{"compound": "otherwise H-covered Si(110)", "system": "band of the Si-H stretch of SiH2 bonded to two Si (2 modes per cell) at the reacting site before the step Si2H5* → SiH* + SiH4(g) (at two bonded surface atoms (Si-Si2H5 and Si-H)), 1.3 nm² cell", "method": "PBEsol", "remark": "not checked against measurements; rough, from few k-points", "IIR per cell (in-plane, x + y) [km/mol]": 170}
{"compound": "polar o-Hf0.5Zr0.5O2 with 6.25% of the cations replaced by La and 1.56% of the O sites left vacant as compensation", "system": "on a (111) polar-phase template at 0% epitaxial strain, in its own energetically favored orientation, one Hf15Zr15La2O63 quasirandom configuration", "method": "PBEsol", "remark": "not checked against measurements", "ΔE relative to the polar Pca2_1 film [meV per formula unit]": 0.0}
{"compound": "bare monoclinic-phase ZrO2 (-111) substrate", "system": "surface Zr atom (bonded to 6 O, and to N of the adsorbate; 1.0 Å below the adsorbate-free surface's top heavy atom; one of 3 alike) beside the adsorbed product of the step Hf(NEtMe)4 → Hf(NEtMe)3* + NEtMe*, coverage = 0.75/nm2", "method": "PBEsol ΔSCF on r2SCAN+rVV10 geometries", "remark": "its lab check passed, but had no case like this; the product may have lower forms; less sure for a transition metal in a compound", "Zr 3d5/2 BE shift from the substrate signal [eV]": -0.10}
{"compound": "adsorbate-free Cu(111)", "system": "reacted Ge2H6 (split into Ge2H5 (on Cu) and H (on Cu)), coverage = 1.14/nm2", "method": "r2SCAN on r2SCAN+rVV10 geometries", "remark": "other products may be lower", "adsorbate-modified work function [eV]": 4.38}
{"compound": "initially clean diamond(100)-(2×1) with symmetric dimers after adsorption of 4.0 O atoms per nm²", "system": "surface unit cell of 1.01 nm²", "method": "r2SCAN+rVV10", "remark": "a rebuilt layer, which a real surface needn't reach; its electronic state is in doubt; r2SCAN+rVV10's magnetism here may be an artefact; this method missed its lab check on level shifts", "shift of the vacuum level from the unmodified surface, relative to the potential deep in the slab [eV]": 1.03}
{"compound": "adsorbate-free Ru(0001)", "system": "O atom (bonded to C, and to 2 Ru of the surface) of intact adsorbed HCHO, coverage = 0.99/nm2", "method": "RPBE ΔSCF on r2SCAN+rVV10 geometries", "Fermi-referenced O 1s XPS binding energy calibrated to a single measured peak [eV]": 530.66}
{"compound": "the gas-phase dissociation H2NCH2CH2NH2⁺ → NH2CH2CH2NH + H⁺", "system": "parent molecule: ethylenediamine", "method": "ωB97M-V//ωB97X-D3(BJ)", "remark": "not checked against measurements", "energy of dissociation at 0 K [eV]": 9.61}
{"compound": "one Cu adatom on 6% biaxially tensile-strained free-standing monolayer 1H-MoS2 with two S vacancies, one on each face, as near as they can be", "method": "rev-vdW-DF2 on r2SCAN+rVV10 geometries", "remark": "the same calculation in r2SCAN+rVV10 missed its lab check", "E_sheet + E_free atom − E_sheet+atom at the most stable site [eV]": 3.32, "ETS (through-sheet penetration, free atom = 0) [eV]": -3.09, "energy of the lowest-energy site referenced to the adatom on the pristine sheet [eV]": -1.35, "ΔETS for passing through the sheet (ref. adatom on pristine sheet) [eV]": -1.12}